Simulation summary

DFT (r2SCAN) predicts that the (31-2) surface of Mn4ScN5 (C2/m) has a vacuum work function of 3.38 eV.

r²SCAN+D4 gives the (10-12) ScSe2 surface (No. 164) a vacuum work function of 4.85 eV.

DFT-PBEsol gives the (105) YNi3P3 surface (No. 139) (no spin) a vacuum work function of 4.50 eV.

DFT (r2SCAN) predicts that the (100) ordered Hf0.5Zr0.5Ru surface (No. 225) has a vacuum work function of 3.34 eV.

DFT (r2SCAN) predicts that the (001) Hf3Ge surface (No. 82) has a vacuum work function of 4.02 eV.

DFT (r2SCAN) predicts that the (321) TaPd12 surface (No. 204) has a vacuum work function of 4.66 eV.

DFT (r2SCAN) gives the (10-11) surface of CoNi3 (R-3m) a vacuum work function of 4.70 eV.

DFT (r2SCAN) gives the (100) ThWCoSi2 surface (No. 66) a vacuum work function of 2.72 eV.

DFT (r2SCAN) gives the (010) surface of YGaSn2 (Cmcm) a vacuum work function of 4.53 eV.

DFT (r2SCAN) predicts that the (10-10) NiCu2Be3 surface (No. 164) (no spin) has a vacuum work function of 4.64 eV.

DFT (r2SCAN) gives the (100) gamma′-Cu3Al surface a vacuum work function of 4.89 eV.

DFT (r2SCAN) predicts that the (210) Hf2Sn surface (No. 62) has a vacuum work function of 4.24 eV.

DFT (r2SCAN) predicts that the (112) LaNi2Si2 surface (No. 139) (no spin) has a vacuum work function of 3.83 eV.

DFT (r2SCAN) gives the (301) HfFeCo surface (No. 74) a vacuum work function of 3.89 eV.

DFT (r2SCAN) gives the (210) Tm3Rh2Ge2 surface (No. 57) a vacuum work function of 3.58 eV.

r²SCAN+rVV10 gives the (11-2) CuNi3Te4 surface (No. 12) (no spin) a vacuum work function of 4.73 eV.

DFT-PBEsol predicts that the (0001) AlTi6O3 surface (No. 194) has a vacuum work function of 4.52 eV.

DFT (r2SCAN) gives the (001) surface of HfMoN3 (Cmcm) a vacuum work function of 4.03 eV.

DFT (r2SCAN) predicts that the (10-12) Ta2WC3 surface (No. 164) has a vacuum work function of 3.92 eV.

DFT (r2SCAN) gives the (001) HfZr4N6 surface (No. 63) a vacuum work function of 4.00 eV.

r²SCAN+rVV10 gives the (101) surface of In4Sb3Se (I-42m) a vacuum work function of 4.27 eV.

DFT (r2SCAN) gives the (11-20) HoScRe3Os surface (No. 186) a vacuum work function of 4.00 eV.

DFT (r2SCAN) predicts that the (312) Ni5AlSi surface (No. 123) has a vacuum work function of 4.61 eV.

DFT (r2SCAN) gives the (110) Zr4CN surface (No. 109) a vacuum work function of 3.14 eV.